ωB97M-V/C-PCM//B3LYP-D4 gives Si–O bond cleavage in SiH(OSiH3)2–OSiH3 (HSQ cluster model) by HF in aqueous solution (1 M etchant, 3 more waters treated explicitly, associative channel) (remark: this method missed its lab check; the change with temperature is unreliable) a log10 of the Eyring rate per bond in s⁻¹ (80 °C, 1 mol/L of etchant) of 0.7. ωB97M-V/C-PCM//B3LYP-D4 gives the hydrolytic cleavage of the Si–H bond in SiF3-H in liquid water (neat H₂O, associative path, 3 added explicit H₂O) (remark: this method missed its lab check; the change with temperature is unreliable) a log10 of the Eyring rate per bond in s⁻¹ (80 °C, in pure water) of 1.2 and a log10 of the Eyring rate per bond in s⁻¹ (160 °C, in pure water) of 1.9. DLPNO-CCSD(T)/CBS//B3LYP-D4 plus ωB97M-V/SMD solvation gives the aqueous cleavage of the Si-O bond of SiF3-OSiH3 (a cluster model of SiO2) by F⁻ with NH4⁺ (3 further explicit waters, etchant at 1 mol/L, its parts already together, associative path) (remark: this method missed its lab check; the change with temperature is unreliable) a log10 of the Eyring rate per bond in s⁻¹ (80 °C, 1 mol/L of preassociated etchant) of 5.1. r²SCAN-D4/SMD//B3LYP-D4 gives the aqueous cleavage of the Si-O bond of SiF3-OSi(OH)3 (a cluster model of SiO2) by HO2⁻ (keeping its O-O bond) (3 further explicit waters, etchant at 1 mol/L, associative path) (remark: this method missed its lab check; the change with temperature is unreliable) a log10 of the Eyring rate per bond in s⁻¹ (80 °C, 1 mol/L of etchant) of 5.3. DLPNO-CCSD(T)/CBS//B3LYP-D4 plus ωB97M-V/SMD solvation predicts that the breaking of the Si-N bond by F⁻(aq) in silicon nitride modeled as the cluster Si(NH2)3-N(SiH3)2 (1 M etchant, 3 more waters treated explicitly, associative channel) (remark: this method missed its lab check; the change with temperature is unreliable; ωB97M-V's Si-N barriers are far below those from measured etch rates) has a log10 of the Eyring rate per bond in s⁻¹ (80 °C, 1 mol/L of etchant) of -1.9. LC-ωPBE-D3(BJ)/SMD//B3LYP-D4 predicts that the reaction of the HF2⁻ ion with Ge(SiH3)2F-H (a cluster model of SiGe) in water that breaks the Ge-H bond (3 more waters included explicitly, 1 mol dm⁻³ etchant, proceeds directly with no adduct) (remark: this method missed its lab check; the change with temperature is unreliable; ωB97M-V's barriers for Ge and SiGe are far above those from measured etch rates) has a log10 of the Eyring rate per bond in s⁻¹ (80 °C, 1 mol/L of etchant) of -7.0. r²SCAN-D4/SMD//B3LYP-D4 predicts that the aqueous-phase scission of the Si-O linkage by H3PO4 in the Si(CH3)3-OSiH3 cluster representing a low-κ SiCOH dielectric (3 more waters included explicitly, 1 mol dm⁻³ etchant, proceeds directly with no adduct) (remark: this method missed its lab check; the change with temperature is unreliable) has a log10 of the Eyring rate per bond in s⁻¹ (80 °C, 1 mol/L of etchant) of -4.1 and a log10 of the Eyring rate per bond in s⁻¹ (160 °C, 1 mol/L of etchant) of -2.7. r²SCAN-D4/SMD//B3LYP-D4 predicts that the breaking of the Si-C bond in a cluster model of SiC or SiCO, Si(OH)3-CH2SiH3, through acid hydrolysis with H3O⁺ in water (6 more waters included explicitly, 1 mol dm⁻³ etchant, proceeds directly with no adduct) (remark: this method missed its lab check; the change with temperature is unreliable; probably too high, as the hydronium must stay beside the bond) has a log10 of the Eyring rate per bond in s⁻¹ (80 °C, 1 mol/L of etchant) of -9.4 and a log10 of the Eyring rate per bond in s⁻¹ (160 °C, 1 mol/L of etchant) of -7.1.